First-principles data

Q: What does HSE give for a slab model of the (110) surface of MnFeAl2 (~8 Å thick)?
A: The net spin moment is 1.51 μB per atom.